| Compound | Symmetry | Theory | Result | experimental value |
|---|---|---|---|---|
| β-GaAlO₃ | - | r2SCANh | high-frequency dielectric constant 3.24; frequency of the softest optical mode at the Brillouin-zone center 122 cm⁻¹; highest phonon frequency at Γ with the non-analytical term correction 864 cm⁻¹ | - |
| Zn2Si2AsP3 | C2 | HSEsol | high-frequency dielectric constant 9.32; frequency of the softest optical mode at the Brillouin-zone center 98 cm⁻¹; highest phonon frequency at Γ with the non-analytical term correction 525 cm⁻¹ | - |
| Mn2VO5 | C2/c | PBEsol+U, on the structure from r2SCAN+U | high-frequency dielectric constant 6.70 | - |
| NbO(AsO₄) | Cc | DFT (r2SCAN) | high-frequency dielectric constant 3.85; frequency of the softest optical mode at the Brillouin-zone center 72 cm⁻¹; highest phonon frequency at Γ with the non-analytical term correction 1011 cm⁻¹; mean infrared-active phonon frequency 264 cm⁻¹ | - |
| Sr₃MoO₆ | Cmc2₁ | DFT (r2SCAN) | high-frequency dielectric constant 3.23; frequency of the softest optical mode at the Brillouin-zone center 38 cm⁻¹; highest phonon frequency at Γ with the non-analytical term correction 904 cm⁻¹; mean infrared-active phonon frequency 105 cm⁻¹ | - |
| Cu₃ScS₃ | R3̄ | DFT (r2SCAN) | high-frequency dielectric constant 10.50; frequency of the softest optical mode at the Brillouin-zone center 79 cm⁻¹; highest phonon frequency at Γ with the non-analytical term correction 340 cm⁻¹; mean infrared-active phonon frequency 200 cm⁻¹ | - |
| Bi2Ga4O9 | Pbam | DFT (r2SCAN) | high-frequency dielectric constant 4.30; frequency of the softest optical mode at the Brillouin-zone center -35 cm⁻¹; highest phonon frequency at Γ with the non-analytical term correction 871 cm⁻¹ | - |
| ordered Hf₀.₈₇₅Ti₀.₁₂₅O₂ | P1̄ | r2SCANh | high-frequency dielectric constant 4.56; frequency of the softest optical mode at the Brillouin-zone center 84 cm⁻¹; highest phonon frequency at Γ with the non-analytical term correction 821 cm⁻¹ | - |
| Y₂O₂(O₂) | C2/m | r2SCANh | high-frequency dielectric constant 3.70; frequency of the softest optical mode at the Brillouin-zone center 140 cm⁻¹; highest phonon frequency at Γ with the non-analytical term correction 946 cm⁻¹ | - |
| Sr₂GeO₄ | P2₁/c | DFT (r2SCAN) | high-frequency dielectric constant 3.22; frequency of the softest optical mode at the Brillouin-zone center 66 cm⁻¹; highest phonon frequency at Γ with the non-analytical term correction 841 cm⁻¹; mean infrared-active phonon frequency 163 cm⁻¹ | - |
| MgMo2O4 | Fd-3m | HSE06, on the structure from r2SCAN+U | high-frequency dielectric constant 4.92 | - |
| Ba₂AsCl | R3̄m | HSEsol | high-frequency dielectric constant 5.23; frequency of the softest optical mode at the Brillouin-zone center 75 cm⁻¹; highest phonon frequency at Γ with the non-analytical term correction 185 cm⁻¹ | - |
| tetragonal NaTaO₃ | P4/mbm | DFT (r2SCAN) | high-frequency dielectric constant 4.73; frequency of the softest optical mode at the Brillouin-zone center -17 cm⁻¹; highest phonon frequency at Γ with the non-analytical term correction 921 cm⁻¹ | - |
| alpha-B₂O₃ | - | DFT (r2SCAN) | high-frequency dielectric constant 2.69; wavenumber of the softest optical phonon 123 cm⁻¹; highest phonon frequency at Γ with the non-analytical term correction 1588 cm⁻¹; inverse effective dielectric constant (1/ε∞ − 1/ε_0) 0.167 | - |
| CaAs₂O₆ | P3̄1m | PBE0 | high-frequency dielectric constant 3.19; frequency of the softest optical mode at the Brillouin-zone center 189 cm⁻¹; highest phonon frequency at Γ with the non-analytical term correction 808 cm⁻¹ | - |
| Li₄CuNi₃(PO₄)₄ | Pm | HSE06, on the structure from r2SCAN+U | high-frequency dielectric constant 3.01 | - |
| PbSnTe2 | R-3m | DFT (r2SCAN) | high-frequency dielectric constant 33.37 | Pb0.50Sn0.50Te (alloy, NaCl type, Fm-3m): electronic permittivity = 39.3 (4.5e+20 carriers per cm³, 300 K, p-type, Drude fit, infrared reflectivity) |
| Ca₂TiWO₆ | P2₁/c | HSE06, on the structure from r2SCAN+U+rVV10 | high-frequency dielectric constant 7.96 | - |
| NbO(PO4) | Cc | DFT (r2SCAN) | high-frequency dielectric constant 3.68; frequency of the softest optical mode at the Brillouin-zone center 90 cm⁻¹; highest phonon frequency at Γ with the non-analytical term correction 1229 cm⁻¹; mean infrared-active phonon frequency 300 cm⁻¹ | - |
| BaSb₂B₂O₇ | R32 | DFT (r2SCAN) | high-frequency dielectric constant 3.96; frequency of the softest optical mode at the Brillouin-zone center 68 cm⁻¹; highest phonon frequency at Γ with the non-analytical term correction 1048 cm⁻¹ | - |
| BiGaTeO₆ | P312 | DFT-PBEsol | high-frequency dielectric constant 5.21; frequency of the softest optical mode at the Brillouin-zone center 105 cm⁻¹; highest phonon frequency at Γ with the non-analytical term correction 694 cm⁻¹; static birefringence 0.691; lowest polar phonon frequency 105 cm⁻¹ | - |
| moganite (SiO₂) | - | DFT (r2SCAN) | high-frequency dielectric constant 2.38; frequency of the softest optical mode at the Brillouin-zone center 65 cm⁻¹; highest phonon frequency at Γ with the non-analytical term correction 1253 cm⁻¹ | SiO2 (phase not stated): electronic permittivity = 2.3 (from n squared) |
| Pb₇Zr₃O₂₀ | Cmmm | DFT (r2SCAN) | high-frequency dielectric constant 5.82; frequency of the softest optical mode at the Brillouin-zone center 48 cm⁻¹; highest phonon frequency at Γ with the non-analytical term correction 691 cm⁻¹; mean infrared-active phonon frequency 223 cm⁻¹ | - |
| CaV₂O₆ | C2/m | r2SCANh | high-frequency dielectric constant 3.54; frequency of the softest optical mode at the Brillouin-zone center 117 cm⁻¹; highest phonon frequency at Γ with the non-analytical term correction 1079 cm⁻¹ | - |